First-principles data

Task: estimate the HSE result for BaRh2SiS6 in P-1.
Answer: theoretical E_g (direct) 2.17 eV and density ρ 4.19 g/cm^3

Task: estimate the r²SCAN result for BCN in Imm2.
Answer: theoretical E_g (direct) 3.87 eV

Q: What does HSEsol give for Na4Li8Sn3Te12 in #5?
A: The theoretical E_g (direct) is 1.20 eV, the density ρ is 4.06 g/cm^3 and the energy above the convex hull of competing phases is 83 meV/atom.

Q: What does r²SCAN give for SrCu2F6 in C2/m?
A: The theoretical E_g (direct) is 1.54 eV.

Q: What does r2SCAN+rVV10 give for Li2HgSnTe4 in Pmn21?
A: The theoretical E_g (direct) is 0.99 eV.

Q: What does rev-vdW-DF2 give for PoTeSe in #31?
A: The theoretical E_g (direct) is 1.07 eV.

Q: What does HSE give for MnAlSi in #62?
A: The theoretical E_g (direct) is 2.21 eV.

Task: estimate the HSE result for LiScO2 in #166.
Answer: theoretical E_g (direct) 6.52 eV

Q: What does HSE give for Tb2Mn2O5 in Cm (remark: 4f levels left out)?
A: The theoretical E_g (direct) is 2.92 eV and the theoretical electronic band gap E_g with SOC included is 2.92 eV.

Task: estimate the r²SCAN result for GaZrO4 in #14.
Answer: theoretical E_g (direct) 3.49 eV

In the lab, Gd3Al5O12 (garnet, Ia-3d) shows an optical gap of 5.87 eV (UV/vis absorption) and a density of 5.97 g/cm³ (theoretical density from lattice constant).
Task: estimate the HSE result for Gd3Al5O12 in #164.
Answer: theoretical E_g (direct) 5.36 eV, density ρ 5.84 g/cm^3 and energy above the convex hull of competing phases 252 meV/atom

Q: What does r2SCAN+U give for Fe3WO6 in #205?
A: The theoretical E_g (direct) is 2.37 eV.